Calculated properties

Formula  Symmetry  System  Theory  Result
orthorhombic HfScLuO5  Cmc2_1  -  SG4  calculated largest Eg near the Fermi energy 4.617 eV; calculated electronic gap between occupied and empty levels 4.617 eV
tetragonal Pt3Se4  I4_1/amd  substitutional Cu on the Pt site (6-fold site), 1 in 12  HSE06  N(E) within ~0.4 eV of EF 0.291 states/eV per atom
trigonal AlSrSiH  P3m1  (11-20) facet, 4.2 Å film  HLE17  EA 3.58 eV
monoclinic ZnY2Ge  C2/m  -  r²SCAN  bulk elastic modulus 72 GPa
rhombohedral Mo2NbHf3N6  R3  substitutional Ta on the Nb site, 1 in 4  v2-sregTM  N(E) within ~0.4 eV of EF 0.278 states/eV per atom
YCo3NiSn6  Cm  -  PBEsol  cell volume per atom 18.5 Å^3/atom
monoclinic ordered Cd0.2Zn0.8Te  Cm  neutral vacant Te site (site 2 of 5), 30-atom cell  DD-r2SCANH  calculated largest Eg near the Fermi energy 2.405 eV; calculated electronic gap between occupied and empty levels 2.405 eV
tetragonal Ga3NbTi4  I4/mmm  substitutional Ge on the Ga site (14-fold site), 1 in 12  PBEsol  N(E) within ~0.4 eV of EF 0.651 states/eV per atom